Simulation summary

ZrO$_{2}$ (100) surface (monoclinic, bulk space group P21/c), with water at a chemical potential of -1.5 eV from a free molecule's energy at 0 K, lowest termination found | r2SCAN+rVV10 (remark: this method missed its lab check) | surface energy 1.64 J/m²